DFT results

PET-OMat-S (machine-learned potential) predicts that Zr2Ge (P4/nmm) has an average volume per atom of 20.3 Å^3/atom.